DFT results

formula, case, method, remark, result
"Ge(100)-(2×1), SH + H on every dimer, non-alternating (all SH on the same side of the dimer row)", "reaction S-H* + MoO2Cl2 → S-MoO2Cl* + HCl (first ligand exchange), in-plane supercell area 1.28 nm²", RPBE//r2SCAN+rVV10, r2SCAN+rVV10 missed its lab check on barriers, "activation barrier (from the adsorbed state) 0.62 eV; transition-state energy (relative to the separated reactants) 1.14 eV; reverse barrier (from the adsorbed products) 0.24 eV; overall barrier (largest rise from any state to a later one, desorption included) 1.14 eV"
amorphous SiO2 surface bearing 4.1 OH per square nanometer, "etch step (*O)3SiF + CHF3(g) → (*O)2SiF2 + *OCHF2 (CHF3 breaking the Si-O back bond), reacting Si: initial d(Si-F) = 1.58 Å, d(Si-O) = 1.60, 1.61, 1.63 Å, 1.63 Å bond broken, 1.45 nm² supercell", RPBE//r2SCAN+rVV10, "r2SCAN+rVV10 missed its lab check on barriers; one patch of a glass that a learned potential made; one site of one small amorphous model; the reference surface relaxed to a lower form; the saddle may be that of another motion; the surface is metastable, as it has a lower form", activation barrier (from the adsorbed state) 2.33 eV; transition-state energy (relative to the separated reactants) 2.65 eV; reverse barrier 3.51 eV; overall barrier (largest rise from any state to a later one) 2.65 eV
"Co (0001), bare", "reaction Ru(EtCp)(NC4H4) → Ru(EtCp)* + NC4H4* (Ru(EtCp)(NC4H4) = (ethylcyclopentadienyl)(pyrrolyl)ruthenium), in-plane cell area 0.84 nm²", rev-vdW-DF2//r2SCAN+rVV10, "r2SCAN+rVV10 missed its lab check on barriers; crowded by its periodic images; from a constrained structure, not a true saddle; the adsorbed molecule has a nearly broken bond", activation barrier (from the adsorbed state) 0.92 eV
Si0.5Ge0.5(100)(2×1) at 1 ML H coverage (one H on each dimer atom), "reaction Ge-H* + Hf(NMe2)4 → Ge-Hf(NMe2)3* + HNMe2 (Hf(NMe2)4 = tetrakis(dimethylamido)hafnium), in-plane cell area 1.22 nm²", HSE06-D3(BJ)//r2SCAN+rVV10, r2SCAN+rVV10 missed its lab check on barriers; one random arrangement of the alloy, activation barrier (from the adsorbed state) 0.33 eV; transition-state energy (relative to the separated reactants) -0.50 eV
bare TiN(100), "reaction MoCl5 → MoCl4* + Cl* at a full inhibitor layer of thiophene (bound by thiophene → C4H3S* + ½ H2; 3.9 per nm²), less one molecule per cell,, 1.78 nm² cell", optB88-vdW//r2SCAN+rVV10, not checked against measurements, activation barrier (from the adsorbed state) 0.38 eV
Re(0001) with its terrace covered by 3.8 F per nm², "etch step *ReF3 + *F → ReF4(g) (the Re is an adatom, and takes F from the terrace), 1.05 nm² slab cell", RPBE//r2SCAN+rVV10, not checked against measurements; a structure isn't fully relaxed; the path was followed in a higher electronic state, activation barrier (from an intermediate) 0.61 eV; reverse barrier (from the adsorbed products) 0.45 eV
β-Si3N4(0001) with 6.0 OH and 6.0 NH per nm², "reaction N-H* + Hf(NMe2)4 → N-Hf(NMe2)3* + HNMe2 (Hf(NMe2)4 = tetrakis(dimethylamido)hafnium), 1.50 nm² cell", rev-vdW-DF2//r2SCAN+rVV10, "r2SCAN+rVV10 missed its lab check on barriers; from a constrained structure, not a true saddle; the slab has a lower form", activation barrier (from the adsorbed state) 0.71 eV; transition-state energy (relative to the separated reactants) -0.16 eV
Si27C18O45H54 model of porous organosilicate glass (SiCOH) with two methyls for every three silicon atoms, "reaction Si-O + NH3 → Si-NH2 + H-O of one molecule with one Si-O bond, at the bond with the lowest TS energy found", r2SCAN on r2SCAN+rVV10 geometries, "barely checked against measurements; the glass is a bond-switching model; probably about 0.2 eV too low, to judge by coupled cluster on molecules", activation barrier (from the molecule's lowest state beside the bond) 1.07 eV
"Si(110), with one H on each top Si atom", "etch step H2O2(g) → H2O (near the surface, with no covalent bond to it) + O (on the site's own Si and its neighbour Si), with the surface's Si-Si (the named bond) parted (the first reaction of H2O2 near the Si-Si chain bond of (*Si)(*SiH)SiF2; once the site has reacted with 1 HF), 1.25 nm² cell", r2SCAN+rVV10, this method missed its lab check on barriers; another bond may react more easily, activation barrier (from the adsorbed state) 0.27 eV; transition-state energy (relative to the separated reactants) -0.08 eV; reverse barrier 5.54 eV
F-terminated α-Al2O3(0001) (15.3 F/nm²), "ligand transfer F* + SiCl2(CH3)2 → Cl* + SiFCl(CH3)2, which hands Cl to a top Al atom (originally bonded to 3 O and 3 F), 1.37 nm² slab cell", RPBE//r2SCAN+rVV10, r2SCAN+rVV10 missed its lab check on barriers; a surface atom is also pulled from its site, activation barrier (from the adsorbed state) 3.60 eV; transition-state energy (relative to the separated reactants) 3.78 eV; reverse barrier (from the adsorbed products) 1.68 eV
"bilayer-stepped 4H-SiC(0001), otherwise H-saturated", "reaction SiCl4(g) → SiCl3* + Cl* (dissociative adsorption) at two neighbouring atoms of a step's edge (bare C and bare C), in-plane supercell area 2.62 nm²", r2SCAN+rVV10, this method missed its lab check on barriers; a spin crossing wasn't calculated, activation barrier (from the adsorbed state) 1.68 eV; transition-state energy (relative to the separated reactants) 1.33 eV; reverse barrier 2.38 eV; overall barrier (largest rise from any state to a later one) 1.68 eV
"H-covered Si(001)-2×1, with one P atom just under the site", "reaction Ge2H6(g) + H* → GeH3* + GeH4(g) (exchange with a surface group; the two bonds swap partners) at a surface Si atom, in-plane supercell area 2.36 nm²", RPBE//r2SCAN+rVV10, not checked against measurements; a lower path may exist; its electronic state is in doubt, "activation barrier (from the adsorbed state) 1.81 eV; transition-state energy (relative to the separated reactants) 2.18 eV; reverse barrier (from the adsorbed products) 1.89 eV; overall barrier (largest rise from any state to a later one, desorption included) 2.18 eV"
"H/Si(001)-(2×1), H-covered everywhere but the reaction site", "reaction Si2H6(g) → SiH3* + SiH3* (dissociative adsorption; SiH3 goes to the As atom and SiH3 to the Si atom) at the two atoms of one dimer (bare Si and bare As), in-plane supercell area 2.36 nm²", RPBE//r2SCAN+rVV10, r2SCAN+rVV10 missed its lab check on barriers, activation barrier (from the adsorbed state) 0.50 eV; transition-state energy (relative to the separated reactants) 0.79 eV; reverse barrier 0.62 eV; overall barrier (largest rise from any state to a later one) 0.79 eV
"hydroxylated m-ZrO2(-111), OH_br density = 4.5 nm⁻² (br = bridging)", "reaction (O)2Zr(NMe2)2* + H2O → (O)2Zr(NMe2)(OH)* + HNMe2 (co-reactant's ligand exchange; following O-H* + Zr(NMe2)4 → O-Zr(NMe2)3* + HNMe2 and then O-H* + O-Zr(NMe2)3* → (O)2Zr(NMe2)2* + HNMe2; the grafted Zr is bonded to four O of the surface), in-plane supercell area 1.33 nm²", RPBE//r2SCAN+rVV10, r2SCAN+rVV10 missed its lab check on barriers; a higher saddle may lie on the way; the saddle covers only a later part of the step, "activation barrier (from the start of the path) 0.33 eV; transition-state energy (relative to the separated reactants) -0.54 eV; reverse barrier (from an intermediate) 0.29 eV; overall barrier (largest rise from any state to a later one, desorption included) 0.65 eV"
amorphous HfF4, "ligand transfer F* + SiCl4 → Cl* + SiFCl3, which hands Cl to a top Hf atom (originally bonded to 6 F), 1.39 nm² slab cell", ωB97M-V//r2SCAN+rVV10, r2SCAN+rVV10 missed its lab check on barriers; one site of one small amorphous model, "activation barrier (from the adsorbed state) 0.66 eV; transition-state energy (relative to the separated reactants) 0.13 eV; reverse barrier (from the adsorbed products) 0.96 eV; overall barrier (largest rise from any state to a later one, desorption included) 0.66 eV"
amorphous HfO2 with 6.7 OH groups per square nanometer, "reaction O-HfCl3* + H2O → O-HfCl2(OH)* + HCl (co-reactant's ligand exchange; following O-H* + HfCl4 → O-HfCl3* + HCl; the grafted Hf is bonded to one O and one OH of the surface), in-plane supercell area 1.19 nm²", HSE06-D3(BJ)//r2SCAN+rVV10, r2SCAN+rVV10 missed its lab check on barriers; one patch of a glass that a learned potential made; the barrier may be largely the molecule's release from another site, "activation barrier (from the adsorbed state) 0.92 eV; transition-state energy (relative to the separated reactants) 0.07 eV; reverse barrier (from an intermediate) 0.21 eV; overall barrier (largest rise from any state to a later one, desorption included) 1.33 eV"
F-terminated wurtzite ZnO(10-10) with 11.9 F/nm², "ligand transfer F* + AlCl(CH3)2 → Cl* + AlF(CH3)2, which hands Cl to a top Zn atom (originally bonded to 4 F and 1 O; already with 1 Cl in place of as many F), 1.34 nm² slab cell", RPBE//r2SCAN+rVV10, "r2SCAN+rVV10 missed its lab check on barriers; a higher saddle may lie on the way; a lower path may exist; the surface is metastable, as it has a lower form", "activation barrier (from the adsorbed state) 0.19 eV; transition-state energy (relative to the separated reactants) -0.30 eV; reverse barrier (from the adsorbed products) 0.51 eV; overall barrier (largest rise from any state to a later one, desorption included) 0.30 eV"
amorphous TiO2 surface bearing 4.1 OH groups per nm², "reaction HfCp2Cl2 → Hf(C5H5)2Cl* + Cl* (HfCp2Cl2 = dichlorobis(cyclopentadienyl)hafnium), in-plane cell area 1.46 nm²", r2SCAN+rVV10, this method missed its lab check on barriers; one patch of a glass that a learned potential made, activation barrier (from the adsorbed state) 0.11 eV; transition-state energy (relative to the separated reactants) -1.31 eV
clean Ge(001)-2×1, "reaction AsH3(g) → AsH2* + H* (dissociative adsorption; AsH2 goes to the Ge atom and H to the Sn atom) at neighbouring atoms of two dimers in one row (bare Ge and bare Sn), 2.56 nm² cell", HSE06-D3(BJ)//r2SCAN+rVV10, r2SCAN+rVV10 missed its lab check on barriers; the adsorbed state is at another site, activation barrier (from the adsorbed state) 0.76 eV
"Mo (110), bare", "reaction Hf(OtBu)4 → C16H35HfO4* + H* (by C-H scission; Hf(OtBu)4 = tetrakis(tert-butoxo)hafnium), in-plane cell area 1.54 nm²", rev-vdW-DF2//r2SCAN+rVV10, r2SCAN+rVV10 missed its lab check on barriers, activation barrier (from the adsorbed state) 0.74 eV; transition-state energy (relative to the separated reactants) -1.87 eV
bare Ta(110), "reaction RuCp2 → Ru(C5H5)* + C5H5* (dissociative adsorption), 1.23 nm² cell", r2SCAN+rVV10, this method missed its lab check on barriers; a higher saddle may lie on the way; the saddle covers only a later part of the step, activation barrier (from an intermediate) 0.44 eV; transition-state energy (relative to the separated reactants) -3.49 eV; reverse barrier 1.60 eV
amorphous silicon oxycarbide with 9% C and no H (modelled as Si42C10O64), "reaction Si-C + NH3 → Si-NH2 + H-C of one molecule with one Si-C bond, at one 1.96 Å bond picked for a low product, with the attacked Si bonded to 3 O and 1 C, and the leaving C to 4 Si at angles of 105°, 106° and 127° to the bond", PBE0-D3(BJ) on r2SCAN+rVV10 geometries, "barely checked against measurements; the glass is a bond-switching model; other bonds change too; probably about 0.2 eV too low, to judge by coupled cluster on molecules; the highest of 3 saddles; includes the molecule's move from another atom, where it may react more easily; a higher saddle may lie on the way", activation barrier (from the molecule's lowest state beside the bond) 2.10 eV
bare Pt(111), "etch step HF(g) → F (on 1 Pt) + H (on 1 Pt) (HF breaking its H-F bond), 1.07 nm² cell", RPBE//r2SCAN+rVV10, not checked against measurements; its electronic state is in doubt, activation barrier (from the adsorbed state) 0.98 eV; transition-state energy (relative to the separated reactants) 1.02 eV; reverse barrier 0.28 eV; overall barrier (largest rise from any state to a later one) 1.02 eV
clean CoSi2(111) terminated by a Si-Co-Si trilayer, "reaction H2 → H* + H*, in-plane cell area 1.10 nm²", optB88-vdW//r2SCAN+rVV10, r2SCAN+rVV10 missed its lab check on barriers, activation barrier (from the adsorbed state) 0.52 eV; transition-state energy (relative to the separated reactants) 0.44 eV